First-principles data

- gas-phase silylation WH2Cp2 + SiH4 → WH2(SiH3)Cp + CpH: ωB97M-V//ωB97X-D3(BJ) quantum tunnelling correction factor at 100 °C from the Eckart model for the singlet pathway's highest transition state 1, quantum tunnelling correction factor at 200 °C from the Eckart model for the singlet pathway's highest transition state 1, quantum tunnelling correction factor at 300 °C from the Eckart model for the singlet pathway's highest transition state 1, quantum tunnelling correction factor at 400 °C from the Eckart model for the singlet pathway's highest transition state 1
- gas-phase abstraction Ir(acac)(cod) + OH → Ir(CH3C(O)CHC(CH2)O)(cod) + H2O, acac: acetylacetonate, cod: 1,5-cyclooctadiene: ωB97M-V//ωB97X-D3(BJ) Eckart tunnelling correction κ for the highest-energy TS at 100 °C 1, Eckart tunnelling correction κ for the highest-energy TS at 200 °C 1, Eckart tunnelling correction κ for the highest-energy TS at 300 °C 1, Eckart tunnelling correction κ for the highest-energy TS at 400 °C 1
- the gas-phase ligand exchange RuOF4 + SiH3N(CH3)2 → RuO(N(CH3)2)F3 + SiH3F: ωB97M-V//ωB97X-D3(BJ) Eckart tunnelling correction κ for the highest-energy TS at 100 °C 1, Eckart tunnelling correction κ for the highest-energy TS at 200 °C 1, Eckart tunnelling correction κ for the highest-energy TS at 300 °C 1, Eckart tunnelling correction κ for the highest-energy TS at 400 °C 1
- gas-phase reaction Ru(C2H5)Cp(CO) + Si(OH)(CH3)(OSiH3)2 → RuH(OSi(CH3)(OSiH3)2)(C2H5)Cp(CO), second reactant: a molecular model of a silanol beside a methyl; surface modeled: a low-k organosilicate: ωB97M-V//ωB97X-D3(BJ) Eckart tunnelling correction κ for the highest-energy TS at 100 °C 2.4, Eckart tunnelling correction κ for the highest-energy TS at 200 °C 1.7, Eckart tunnelling correction κ for the highest-energy TS at 300 °C 1.4, Eckart tunnelling correction κ for the highest-energy TS at 400 °C 1.3
- gas-phase silylation Ru(Me-amd)2(CO)2 + Si2H6 → Ru(Me-amd)(SiH3)(CO)2 + SiH3N(C(CH3)(NCH3))(CH3), Me-amd: N,N'-dimethylacetamidinate: ωB97M-V//ωB97X-D3(BJ) Eckart tunnelling correction κ for the highest-energy TS at 100 °C 1, Eckart tunnelling correction κ for the highest-energy TS at 200 °C 1, Eckart tunnelling correction κ for the highest-energy TS at 300 °C 1, Eckart tunnelling correction κ for the highest-energy TS at 400 °C 1
- gas-phase ligand exchange Rh(C2H4)2(acac) + Al(CH3)3 → Rh(C2H4)2(CH3) + Al(acac)(CH3)2, acac: acetylacetonate: ωB97M-V//ωB97X-D3(BJ) Eckart tunnelling correction κ for the highest-energy TS at 100 °C 1, Eckart tunnelling correction κ for the highest-energy TS at 200 °C 1, Eckart tunnelling correction κ for the highest-energy TS at 300 °C 1, Eckart tunnelling correction κ for the highest-energy TS at 400 °C 1
- gas-phase oxidative addition of SiH4 to PtCl2(CO) to form PtH(SiH3)Cl2(CO): ωB97M-V//ωB97X-D3(BJ) Eckart tunnelling correction κ for the highest-energy TS at 100 °C 1, Eckart tunnelling correction κ for the highest-energy TS at 200 °C 1, Eckart tunnelling correction κ for the highest-energy TS at 300 °C 1, Eckart tunnelling correction κ for the highest-energy TS at 400 °C 1
- gas-phase reaction Hf(N(CH3)2)4 + cyclo[CH2SiH2CH2SiH2] → Hf(CH2SiH2CH2SiH2N(CH3)2)(N(CH3)2)3, second reactant: a molecular model of a carbosilane ring of two Si; surface modeled: a low-k organosilicate: ωB97M-V//ωB97X-D3(BJ) (remark: another of the model's groups binds in the highest saddle, which may lie too low) Eckart tunnelling correction κ for the highest-energy TS at 100 °C 1, Eckart tunnelling correction κ for the highest-energy TS at 200 °C 1, Eckart tunnelling correction κ for the highest-energy TS at 300 °C 1, Eckart tunnelling correction κ for the highest-energy TS at 400 °C 1
- homogeneous gas reaction MoO2F2 + SiH2Cl2 → MoO(SiH2ClO)ClF2 (addition route): ωB97M-V//ωB97X-D3(BJ) Eckart tunnelling correction κ for the highest-energy TS at 100 °C 1, Eckart tunnelling correction κ for the highest-energy TS at 200 °C 1, Eckart tunnelling correction κ for the highest-energy TS at 300 °C 1, Eckart tunnelling correction κ for the highest-energy TS at 400 °C 1
- gas-phase abstraction reaction of Ga(C2H5)3 with OH to give Ga(C2H4)(C2H5)2 and H2O: ωB97M-V//ωB97X-D3(BJ) Eckart tunnelling correction κ for the highest-energy TS at 100 °C 1, Eckart tunnelling correction κ for the highest-energy TS at 200 °C 1, Eckart tunnelling correction κ for the highest-energy TS at 300 °C 1, Eckart tunnelling correction κ for the highest-energy TS at 400 °C 1
- the gas-phase protolysis NbBr5 + N2H4 → Nb(NH2NH)Br4 + HBr: ωB97M-V//ωB97X-D3(BJ) Eckart tunnelling correction κ for the highest-energy TS at 100 °C 1, Eckart tunnelling correction κ for the highest-energy TS at 200 °C 1, Eckart tunnelling correction κ for the highest-energy TS at 300 °C 1, Eckart tunnelling correction κ for the highest-energy TS at 400 °C 1
- gas-phase protolysis Ru(EtCp)(dmpd) + CH3OH → Ru(CH3O)(EtCp) + Hdmpd, Hdmpd: 2,4-dimethyl-1,3-pentadiene, dmpd: 2,4-dimethylpentadienyl: ωB97M-V//ωB97X-D3(BJ) Eckart tunnelling correction κ for the highest-energy TS at 100 °C 1, Eckart tunnelling correction κ for the highest-energy TS at 200 °C 1, Eckart tunnelling correction κ for the highest-energy TS at 300 °C 1, Eckart tunnelling correction κ for the highest-energy TS at 400 °C 1